Simulation summary

We ran r²SCAN+rVV10 on the reaction Si-O + H2S → Si-SH + H-O of one molecule with one Si-O bond in Si27C18O45H54 supercell representing low-k OSG (SiCOH) with 2 terminal methyls per 3 Si (for one representative 1.62 Å Si–O bond, attacked Si coordinated by 4 O, leaving O by 2 Si, Si–O–Si angle 139°) (remark: the glass is a bond-switching model) and found that its ZPE correction to the energy of the reactant complex (relative to the isolated molecule and pristine glass) is 0.05 eV and its change in zero-point energy on reaction (from the free molecule and the empty glass) is 0.13 eV.

When the aqueous cleavage of the Si-H bond of SiH-H on an edge of a ten-atom cage cut from silicon and capped with H, as on a (100) face (a cluster model of silicon) by HF2⁻ (plus 3 explicit H2O, etchant conc. 1 M, proceeding associatively) is calculated with ωB97M-V/SMD//B3LYP-D4 (remark: this method missed its lab check; a structure keeps a stray imaginary mode; the vibrations don't confirm a saddle; B3LYP-D4 and ωB97M-V disagree, so the saddle may be misplaced), the maximum Gibbs energy rise from the reactants or any minimum to a later transition state at 25 °C is 96.2 kJ mol⁻¹, the per-bond log10 TST rate (rate in s⁻¹) for 1 M etchant at T = 25 °C is -4.1 and the decimal logarithm of the second-order Eyring rate coefficient per bond in dm³ mol⁻¹ s⁻¹ at 25 °C and infinite dilution is -4.1.

When an In atom (bonded to 5 O; 2.12 Å from the defect) at an O vacancy (charge +2; the missing O was bonded to 1 In and 3 Zn; nearest metals In at 2.1 Å, Zn at 2.3 Å, Zn at 2.5 Å, Zn at 2.8 Å and Ga at 3.4 Å) in a-In–Ga–Zn–O with cation ratio In:Ga:Zn = 1:1:2 is calculated with LAK on r²SCAN geometries (remark: such values missed their lab check, which had only other elements; a learned potential made the glass), the indium-115 quadrupolar coupling C_Q is 281 MHz.

When a free-standing (001) film of 4 cation layers cut from tetragonal (P42/nmc) ZrO2 (indexed on a 3.6 × 3.6 × 5.2 Å cell, with 2 H2O taken up on each face per 26 Å² cell) is calculated with r²SCAN+rVV10 (remark: not checked against measurements), the total energy of the corresponding bulk phase relative to the bulk m-phase (P21/c) is 60.9 meV per cation.

When random substitution of ruthenium by phosphorus in Ru in #194 (12.0 defects per 100 lattice sites, static lattice, directionally averaged) is calculated with r²SCAN + Kubo-Greenwood on PBEsol geometries (remark: not checked against measurements), the electrical resistivity in the T → 0 limit is 82.7 micro-ohm cm and the ratio of residual resistivity ρ0 to defect content is 6.9 μΩ cm per % of sites.

We ran PBE0-D3(BJ)//ωB97X-D3(BJ) on the gas-phase ion-pair formation e⁻ + GaMe2(NCO) → GaMe2⁺ + NCO⁻ + e⁻ (remark: not checked against measurements) and found that its 0 K thermochemical threshold energy is 7.12 eV.

We ran ωB97M-V//ωB97X-D3(BJ) on the gas-phase dissociation BH(OH)2 → BH(OH) + OH (remark: not checked against measurements) and found that its bond dissociation energy (BDE) at 0 K is 6.40 eV.

We ran r²SCAN on a free-standing 0.51 nm thick (111) film of CoSi in P213 (8 atomic layers, unlike faces with the top one Co-terminated and cut 0.71 Å above the next Si layer, 300 K, current along [1-21]) (remark: not checked against measurements; a lower magnetic state may have been missed; magnetic here, unlike the bulk, perhaps spuriously; functionals differ widely on its moments) and found that its ballistic-limit G/W is 1.49 G₀/nm, its ballistic conductance per unit area is 0.228 ×10¹⁵ S/m², its Sharvin conductance per unit area relative to the bulk value is 3.43, its fraction of bulk conductivity at the same constant scattering time is 6.14 and its majority-spin fraction of the ballistic conductance is 100 %.

We ran scalar-relativistic Hartree-Fock on a two-atom system of uncharged Sr and Ag in free space (lowest state identified, spin-unrestricted SCF) (remark: unlike r2SCAN's) and found that its net number of unpaired spins at a separation of 0.45 Å is 5.

When a substrate-free HfO2 film 8 cation layers thick, cut parallel to the (-101) plane of the monoclinic P21/c crystal (pristine surfaces, 2D lattice optimized, areas of the initial as-cut cell) is calculated with r²SCAN+rVV10 (remark: not checked against measurements), the average bond length in cation layer 1 from the surface (averaged over both surfaces) is 2.064 Å, the average bond length in cation layer 2 from the surface (averaged over both surfaces) is 2.121 Å, the average bond length in cation layer 3 from the surface (averaged over both surfaces) is 2.128 Å and the average bond length in cation layer 4 from the surface (averaged over both surfaces) is 2.123 Å.

When the ligand-exchange equilibrium [MoO(OH)4]⁻ + HF ⇌ [MoOF(OH)3]⁻ + H2O in water is calculated with r²SCAN-D4/SMD//B3LYP-D4 with no outer waters (remark: not checked against measurements, and ωB97M-V/SMD's mean absolute error on binding constants is 8.1 log units), the log K at 25 °C is 8.6.

When CH2CCH2* + O* → CH2CCH* + OH* on Mo(321) is calculated with optB88-vdW//rev-vdW-DF2 (remark: not checked against measurements), the energy of reaction with all species adsorbed separately is -0.03 eV.

When the gas-phase dissociation Rh(hfac)(C2H4)2⁺ → Rh(hfac)(C2H4)⁺ + C2H4 (hfac: hexafluoroacetylacetonato) is calculated with ωB97M-V//ωB97X-D3(BJ) (remark: not checked against measurements), the reaction energy for dissociation at 0 K is 1.78 eV.

We ran HSE06-D3(BJ)//r²SCAN+rVV10 on HfCl4 adsorbed on Cu2O(100) with 5.6 bridging OH per 100 Å² (model for the native oxide on copper) (in-plane cell area 1.43 nm²) (remark: not checked against measurements) and found that its non-dissociative adsorption energy (negative if bound) is -1.92 eV.

We ran DFT-LDA on ZrO2:Sr (Pca2₁, 6.25% cation-site substitution, 3.12% of O sites vacant for charge balance) ((111) growth plane, 0% biaxial strain, disorder represented by a single quasi-random Zr30Sr2O62 supercell) (remark: not checked against measurements) and found that its lattice parameter a is 5.231 Å, its cell length b is 5.021 Å and its cell length c is 5.082 Å.

When an In atom (bonded to 5 O at 2.10 to 2.29 Å) in amorphous oxide of In and Zn in the atomic ratio 5:1 (quenched sample no. 2, free of defects) is calculated with LAK on r²SCAN geometries (remark: such values missed their lab check, which had only other elements; a learned potential made the glass), the indium-115 quadrupolar coupling C_Q is -146 MHz.